Computed values

| compound | symmetry | case | theory | result |
|---|---|---|---|---|
| VNiSi | F-43m, No. 216 | +3.38% [001]/[110] shear strain | PBEsol | nearest-neighbor distance averaged over all atoms 2.325 Å; shortest bond length from Si to its first coordination sphere 2.324 Å; longest Si bond length in the first coordination shell 2.371 Å |
| NaAgClBr | R3m, No. 160 | - | PBEsol | average electron effective mass 0.29 mₑ |
| CoIr3Ni2Si3 | I-4m2, No. 119 | - | r2SCAN | calculated band-gap energy 0.00 eV |
| Ta2W2MoN5 | C2 | - | PET-OMat-S (machine-learned potential) | average volume per atom 10.6 A^3/atom |